According to DFT-HSE06, rutile-type zirconium(IV) oxide (P4$_{2}$/mnm) has a directional harmonic mean hole mass ⟨1/m$_{h}$*⟩⁻¹ of 1.842 m_0.